{"compound": "InGaN2", "space_group": "P3m1", "system": "-1.5% uniaxial strain along [1-100]", "method": "GGA-PBE", "volume per atom [A^3/atom]": 13.8}
{"compound": "LiNa2CuSe2", "space_group": "P-6m2", "method": "r²SCAN", "volume per atom [A^3/atom]": 19.9}
{"compound": "CdHgSTe", "space_group": "Pmm2", "method": "WC", "remark": "doubtful: it includes the strain energy of another functional's geometry", "formation enthalpy [eV per atom]": -0.32}
{"compound": "tetragonal Ba₂ZrSnO₆ (barium zirconium tin oxide)", "space_group": "P4/mmm, No. 123", "method": "GGA-PBEsol", "remark": "doubtful", "harmonic average of the effective mass of holes over crystal directions [m_e]": 1.206}